Q: What does AM05 give for gold (Au) [Im$\bar{3}$m]?
A: The average DOS within approximately ±0.2 eV of the Fermi level is 0.296 states/eV per atom and the average v$_{F}$ is 13.60 10⁵ m/s.

Q: What does DFT (PBE) give for GaNi$_{2}$HfAs [I4mm]?
A: The average DOS within approximately ±0.2 eV of the Fermi level is 0.597 states/eV per atom.

Task: estimate the DFT (r2SCAN) result for an Al$_{6}$Co$_{2}$RhRu$_{3}$(100) slab [P2/m] (18.6 Å film).
Answer: average DOS within approximately ±0.2 eV of the Fermi level 0.549 states/eV per atom

Task: estimate the DFT (PBE) result for an ordered Ta$_{0.5}$Nb$_{0.5}$C(11$\bar{2}$0) slab [P$\bar{6}$m2] (7.4 Å film).
Answer: average DOS within approximately ±0.2 eV of the Fermi level 0.546 states/eV per atom

Q: What does DFT (PBE) give for a NiFe$_{4}$(001) slab [I4/mmm] (14.2 Å film) (remark: doubtful)?
A: The average DOS within approximately ±0.2 eV of the Fermi level is 1.017 states/eV per atom.

Task: estimate the DFT (PBEsol) result for a Mn$_{2}$BaP$_{2}$(101) slab [I4/mmm] (10.8 Å film).
Answer: average DOS within approximately ±0.2 eV of the Fermi level 0.694 states/eV per atom, spin polarisation in the vicinity of the Fermi level -40.94 % and highest spin magnetic moment among all atomic sites 2.791 μ_B

Q: What does DFT (PBE) give for a CuLaSbO(101) slab [P4/nmm] (7.6 Å film)?
A: The average DOS within approximately ±0.2 eV of the Fermi level is 0.353 states/eV per atom.

Q: What does DFT (r2SCAN) give for a FeSi-type rhodium germanide(001) slab (9.7 Å film)?
A: The average DOS within approximately ±0.2 eV of the Fermi level is 0.509 states/eV per atom.

Task: estimate the DFT (r2SCAN) result for ordered TiSi$_{0.5}$Ge$_{1.5}$ [C2].
Answer: average DOS within approximately ±0.2 eV of the Fermi level 0.339 states/eV per atom

Q: What does DFT (PBEsol) give for the (11$\bar{2}$0) surface plane of tantalum carbide (TaC) [P6$_{3}$mc] (6.9 Å film) (remark: doubtful: the average over energy may be far from the value at the Fermi level itself, and can even change the other way)?
A: The average DOS within approximately ±0.2 eV of the Fermi level is 0.415 states/eV per atom.

Task: estimate the DFT (r2SCAN) result for a Pt$_{3}$W(100) slab [I4/mmm] (5.9 Å film).
Answer: average DOS within approximately ±0.2 eV of the Fermi level 0.928 states/eV per atom

Q: What does DFT (PBE) give for the (11-20) surface of Hf2NP [R-3m] (3.4 Å film)?
A: The average DOS within approximately ±0.2 eV of the Fermi level is 0.668 states/eV per atom.

Task: estimate the DFT (r2SCAN) result for a D022 vanadium trialuminide(100) slab [I4/mmm] (7.5 Å film).
Answer: average DOS within approximately ±0.2 eV of the Fermi level 0.721 states/eV per atom

Q: What does DFT-LDA give for a film, in (100) orientation, of Ni$_{4}$WHf (about 8 Å thick ({001} on the underlying tetragonal axes))?
A: The average DOS within approximately ±0.2 eV of the Fermi level is 0.906 states/eV per atom.

Task: estimate the DFT (PBE) result for an ordered Zr$_{0.4}$Ti$_{0.6}$N(001) slab [C2/m] (14.6 Å film).
Answer: average DOS within approximately ±0.2 eV of the Fermi level 0.443 states/eV per atom

Task: estimate the RPBE result for TaSi$_{3}$C$_{4}$ [P3m1].
Answer: average DOS within approximately ±0.2 eV of the Fermi level 0.294 states/eV per atom

Task: estimate the DFT (PBE) result for 4H-silver.
Answer: average DOS within approximately ±0.2 eV of the Fermi level 0.279 states/eV per atom and average v$_{F}$ 13.58 10⁵ m/s

Q: What does DFT (PBE) give for the (11-20) surface of Si2CGe [R3m] (10.0 Å film)?
A: The average DOS within approximately ±0.2 eV of the Fermi level is 0.309 states/eV per atom.

Q: What does DFT (r2SCAN) give for a film, in (001) orientation, of ordered W$_{0.5}$Mo$_{0.5}$ (about 9 Å thick ({110} on the underlying cubic axes), with Ta for the outermost Mo)?
A: The average DOS within approximately ±0.2 eV of the Fermi level is 0.658 states/eV per atom.

Task: estimate the DFT (r2SCAN) result for a Pb$_{3}$NiP$_{4}$(100) slab [I$\bar{4}$2m] (14.8 Å film).
Answer: average DOS within approximately ±0.2 eV of the Fermi level 0.304 states/eV per atom

Task: estimate the PBE+D3(BJ) result for ZrPtSe3Te [Cm].
Answer: average DOS within approximately ±0.2 eV of the Fermi level 0.261 states/eV per atom

Task: estimate the DFT (PBE) result for an AlCd(10$\bar{1}$0) slab [R$\bar{3}$m] (3.4 Å film) (remark: doubtful).
Answer: average DOS within approximately ±0.2 eV of the Fermi level 0.491 states/eV per atom

Task: estimate the DFT-LDA result for a sheet of FeCoSeTe [Pmm2] (2 layers) (remark: doubtful).
Answer: average DOS within approximately ±0.2 eV of the Fermi level 0.554 states/eV per atom

Task: estimate the DFT (PBE) result for the (100) surface of γ-TiCu [P4/nmm] (6.3 Å film).
Answer: average DOS within approximately ±0.2 eV of the Fermi level 1.107 states/eV per atom